Calculated properties

HISS predicts that an interstitial O2 molecule in amorphous In-Ga-Zn oxide (In:Ga:Zn = 3:1:1) (remark: a learned potential made the glass; not checked against measurements, and a related check on crystals missed) has a standard deviation over sites beside voids of the effective correlation energy U of 0.45 eV.